Simulation summary

## C5 Hf1 Nb1 Ti3 [No. 160], neutral hydrogen interstitial, 40-atom cell, from the pure elements
r²SCAN results
formation energy: 0.88 eV

## TaMo2 [P4/mmm], neutral Mo vacancy (next to 10 Mo and 4 Ta), 24-atom cell, Ta-rich
PBEsol results
formation energy: 3.47 eV

## K1 P1 Pb1 [No. 186], neutral phosphorus-on-lead antisite defect, 24-atom cell, from the pure elements
r²SCAN results
formation energy: 1.01 eV

## Fe7 Ni1 [No. 139], neutral nickel-on-iron antisite defect (site 2 of 3), 32-atom cell, Fe-rich
PBEsol results
formation energy: -0.13 eV

## L12-ordered AgCu₃, neutral silver-on-copper antisite defect, 32-atom cell, Ag-rich
MACE-MPA-0 (machine-learned potential) results
formation energy: 0.32 eV

## In3 Pd12 Sn1 [No. 123], neutral vacancy on the indium sublattice (site 1 of 2), 32-atom cell, from the pure elements
GAM results
remark: doubtful: it includes the strain energy of another functional's geometry
formation energy: 3.20 eV

## Ge2 S1 Sn1 Te2 [No. 6], neutral tin-on-sulfur antisite defect (next to 4 Ge and 2 Sn), 24-atom cell, from the pure elements
r²SCAN results
formation energy: 1.81 eV

## Ca2RhPt3 [R-3m], neutral Rh vacancy, 24-atom cell, from the pure elements
LDA results
remark: doubtful: it includes the strain energy of another functional's geometry
formation energy: 1.91 eV

## Bi2Sb2Se3Te3 [C2/m], neutral Bi-on-Se antisite (6-fold site), 30-atom cell, from the pure elements
rMS-RPBEl results
remark: doubtful: it includes the strain energy of another functional's geometry
formation energy: 1.46 eV

## Al4 Ba2 Mg1 Zn3 [No. 115], neutral interstitial aluminum, 30-atom cell, from the pure elements
HSE06 results
remark: doubtful: it includes the strain energy of another functional's geometry
formation energy: 0.37 eV

## Al6 Ni1 Zn2 [No. 157], neutral nickel-on-aluminum antisite defect (4-fold site), 27-atom cell, from the pure elements
PBEsol results
formation energy: -0.17 eV

## Au1 Nb1 Ru1 [No. 63], neutral gold-on-niobium antisite defect, 36-atom cell, from the pure elements
r²SCAN results
formation energy: 1.02 eV

## Ge1 N8 Si3 Sn2 [No. 160], neutral vacancy on the silicon sublattice, 28-atom cell, from the pure elements
MACE-MPA-0+D3(BJ) (machine-learned potential) results
formation energy: 8.74 eV

## Fe4 Si3 Ti1 [No. 123], neutral vacancy on the silicon sublattice (site 3 of 3), 32-atom cell, from the pure elements
PBEsol results
formation energy: 3.00 eV

## Cu1 Ga1 Se4 Sn1 [No. 82], neutral copper-on-gallium antisite defect, 35-atom cell, from the pure elements
LDA results
remark: doubtful: it includes the strain energy of another functional's geometry
formation energy: 1.72 eV

## MgY2HfO6 [P21/c], neutral O vacancy (site 3 of 3), 40-atom cell, from the pure elements
SevenNet-l3i5 (machine-learned potential) results
formation energy: 7.49 eV